Simulation summary

Ni (nickel) (space group Fm3̄m, No. 225), ferromagnetic / PBEsol on rescaled RPBE geometries / net magnetization 0.61 μB per atom; vs observed: saturation moment per atom 0.6 μB (bulk value)